formula	case	functional	remark	result
amorphous InGaZnO4 with 6.9 OH per nm²	C atom (bonded to H, O and 2 C) of intact adsorbed iPrOH, coverage 0.86 per nm²	HSE06 ΔSCF on r2SCAN+rVV10 geometries	not checked against measurements; one small patch, and a learned potential made the glass; the surface is metastable, as it has a lower form	core-level C 1s binding-energy shift (relative to C bonded to H, O and 2 C in gaseous iPrOH) -0.42 eV
bare Ru(0001)	C atom (in C2H6Pt; bonded to 3 H and Pt; one of 2 alike) of reacted Pt(MeCp)Me3 (split into C2H6Pt (on Ru), C6H7 (on Ru) and CH3 (on Ru)), coverage 0.99 per nm²	r2SCAN ΔSCF on r2SCAN+rVV10 geometries	not checked against measurements; other products may be lower	ΔEB(C 1s) relative to C bound to 3 H and Pt in Pt(MeCp)Me3 vapor, vacuum-referenced by adding the adsorbate-free surface's work function -0.88 eV; initial-state part of the C 1s shift (relative to C bonded to 3 H and Pt in gaseous Pt(MeCp)Me3, after adding the adsorbate-free surface's work function) 1.24 eV; final-state (screening) part of the C 1s shift (relative to C bonded to 3 H and Pt in gaseous Pt(MeCp)Me3, after adding the adsorbate-free surface's work function) -2.12 eV
CoSi₂(111) (bare, Si-Co-Si termination)	C atom (bonded to H, N and C, and to Si of the surface) of intact adsorbed pyrrole, coverage 0.91 per nm²	r2SCAN ΔSCF on r2SCAN+rVV10 geometries	not checked against measurements	core-level C 1s binding-energy shift (relative to C bonded to H, N and C in gaseous pyrrole, after adding the adsorbate-free surface's work function) -0.05 eV; initial-state part of the C 1s shift (relative to C bonded to H, N and C in gaseous pyrrole, after adding the adsorbate-free surface's work function) 2.48 eV; final-state (screening) part of the C 1s shift (relative to C bonded to H, N and C in gaseous pyrrole, after adding the adsorbate-free surface's work function) -2.53 eV
am-SiO₂ with a surface OH concentration of 4.1 per nm²	C atom (in a molecule with no bond to the surface; bonded to H, 2 C and Zr; one of 5 alike) of intact adsorbed ZrCp(NMe2)3, coverage 0.69 per nm²	PBEsol ΔSCF on r2SCAN+rVV10 geometries	not checked against measurements; one small patch, and a learned potential made the glass; the surface is metastable, as it has a lower form; at best metastable, as a reacted form is lower	core-level C 1s binding-energy shift (relative to C bonded to H, 2 C and Zr in gaseous ZrCp(NMe2)3) 0.64 eV
hydroxylated (1̄11) surface of monoclinic HfO₂ with 2.3 terminal and 2.3 bridging OH groups per nm²	C atom (bonded to 4 C) of intact adsorbed tBuCOOH, coverage 0.76 per nm²	HSE06 ΔSCF on r2SCAN+rVV10 geometries	not checked against measurements; at best metastable, as a reacted form is lower	core-level C 1s binding-energy shift (relative to C bonded to 4 C in gaseous tBuCOOH) -0.56 eV
0.25 ML O(fcc)/Ir(111)-(2×2)	C atom (in C6H14NSi; bonded to 3 H and C; one of 4 alike) of reacted SiH3(NiPr2) (split into C6H14NSi (on Ir and O), 2 × H (on Ir) and OH (with O from the slab, with no bond to the surface)), coverage 0.98 per nm²	RPBE ΔSCF on r2SCAN+rVV10 geometries	not checked against measurements; other products may be lower	ΔBE(C 1s) vs. C bonded to 3 H and C in SiH₃(NiPr₂)(g) after adding Φ of the adsorbate-free surface -0.99 eV
clean Co(0001) surface	C atom (in C7H10Pt; bonded to H, 2 C and Pt) of reacted Pt(MeCp)Me3 (split into C7H10Pt (on Co) and 2 × CH3 (on Co)), coverage 1.19 per nm²	r2SCAN ΔSCF on r2SCAN+rVV10 geometries	not checked against measurements; other products may be lower	core-level C 1s binding-energy shift (relative to C bonded to H, 2 C and Pt in gaseous Pt(MeCp)Me3, 1.43, 1.43 and 2.33 Å from its heavy neighbours, after adding the adsorbate-free surface's work function) -0.78 eV; initial-state part of the C 1s shift (relative to C bonded to H, 2 C and Pt in gaseous Pt(MeCp)Me3, 1.43, 1.43 and 2.33 Å from its heavy neighbours, after adding the adsorbate-free surface's work function) 1.61 eV; final-state (screening) part of the C 1s shift (relative to C bonded to H, 2 C and Pt in gaseous Pt(MeCp)Me3, 1.43, 1.43 and 2.33 Å from its heavy neighbours, after adding the adsorbate-free surface's work function) -2.39 eV
clean Mo(110) surface	C atom (in C12H11Mo; bonded to H and 2 C, and to Mo of the surface) of reacted Mo(C6H6)2 (split into C12H11Mo (on Mo) and H (on Mo)), coverage 0.89 per nm²	RPBE ΔSCF on r2SCAN+rVV10 geometries	not checked against measurements; other products may be lower	core-level C 1s binding-energy shift (relative to C bonded to H, 2 C and Mo in gaseous Mo(C6H6)2, after adding the adsorbate-free surface's work function) -1.38 eV
hydroxylated alpha-phase Al₂O₃ (0001) with 15.3 × 10¹⁴ bridging OH groups per cm²	C atom (in C6H6N; bonded to N and 2 C) of the adsorbed product of the step OH* + aniline → NHPh* + H2O, coverage 0.73 per nm²	HSE06 ΔSCF on r2SCAN+rVV10 geometries	not checked against measurements; the product may have lower forms	C 1s binding energy shift vs. C bound to N and 2 C in gaseous aniline -1.69 eV
AlN(0001) surface with 3/4 of the topmost Al atoms terminated by NH₂ and the remaining 1/4 by NH₃	C atom (in C5HF6O2, which has no bond to the surface; bonded to 3 F and C; one of 2 alike) of reacted hexafluoroacetylacetone (enol) (split into C5HF6O2 (with no bond to the surface) and H (on N)), coverage 1.00 per nm²	PBEsol ΔSCF on r2SCAN+rVV10 geometries	not checked against measurements; the slab has an unscreened polarization field; other products may be lower	C 1s binding energy shift relative to gas-phase Hhfac (C bonded to 3 F and C, at 1.34, 1.34, 1.34 and 1.52 Å from its heavy neighbors) -3.21 eV
hydroxylated bixbyite In₂O₃(111) surface with 3.4 bridging OH groups per nm²	C atom (in C6H6N; bonded to N and 2 C) of the adsorbed product of the step OH* + aniline → NHPh* + H2O, coverage 0.56 per nm²	r2SCAN ΔSCF on r2SCAN+rVV10 geometries	not checked against measurements; the product may have lower forms	C 1s binding energy shift vs. C bound to N and 2 C in gaseous aniline -1.33 eV; initial-state part of the C 1s shift (relative to C bonded to N and 2 C in gaseous aniline) 0.08 eV; final-state (screening) part of the C 1s shift (relative to C bonded to N and 2 C in gaseous aniline) -1.41 eV
SiO2 on the polar faces of 4H-SiC (model 4)	C atom (bonded to 3 Si at 1.88 Å; 0.0 Å from the defect's centre; 0.4 Å into the amorphous SiO2 from the interface at the Si face (0001) of 4H-SiC) at a C dangling bond (backed by three Si, a C adatom on the hollow site) (charge -1; 0.4 Å into the amorphous SiO2 from the interface at the Si face (0001) of 4H-SiC) in a stack	PBEsol ΔSCF on HSE06 geometries	atoms' shifts narrowly missed their lab check; one small model of the interface; includes this model's interface dipole	C 1s binding energy shift with respect to the average in the interior of defect-free 4H-SiC -1.74 eV; initial-state contribution to the C 1s core-level shift relative to the mean line position inside defect-free 4H-SiC -1.23 eV; final-state shift ΔE_final(C 1s) vs. the mean line inside defect-free 4H-SiC -0.51 eV